DFT results

Co₈Ge₇B (space group Pm) was studied in r2SCAN, where its total magnetic moment per atom equals 0.00 μB per atom.